Calculated properties

[DFT (PBEsol)] Bi2Ba2O2Se3 in C2/m: electron band mass = 0.33 mₑ
[r2SCAN+rVV10] Pd3ZnO6 in Cmmm (remark: doubtful: the gap is so narrow that the bands may be inverted): electron band mass = 0.54 mₑ
[DFT-LDA] AlGa5In2P8 in P3m1: electron band mass = 0.17 mₑ
[HISS] Bi3Sr6I2Br in C2/m: electron band mass = 0.21 mₑ
[mBEEF] GaCu2AsSe4 in I-42m (remark: doubtful: the gap is so narrow that the bands may be inverted): electron band mass = 0.51 mₑ
[DFT (r2SCAN)] Al3In2As4Sb in Cm: electron band mass = 0.09 mₑ
[DFT (r2SCAN)] LiAgMoO4 in I-4: electron band mass = 0.94 mₑ
[N12] Ga2SSe2 in I41md: electron band mass = 0.22 mₑ
[DFT (r2SCAN)] CaCuBiTe3 in P21/m (remark: doubtful): electron band mass = 0.33 mₑ
[r2SCAN+D3(BJ)] ScYS3 in C2/m (remark: doubtful): electron band mass = 0.73 mₑ
[r2SCAN+rVV10] LuTiNO2 in I212121: electron band mass = 0.75 mₑ
[LDA+U] Zn2SrBaO2S2 in P3m1: electron band mass = 0.24 mₑ
[DFT (PBEsol)] Ti2PbSrO6 in Pmm2 (remark: doubtful): electron band mass = 0.67 mₑ
[DFT (PBEsol)] Sr8N4Se in F-43m (remark: doubtful): electron band mass = 0.94 mₑ
[rev-vdW-DF2] ZnCdMgSe3 in Imm2: electron band mass = 0.11 mₑ
[DFT (PBEsol)] YInNa2IBr5 in P1 (remark: doubtful): electron band mass = 1.24 mₑ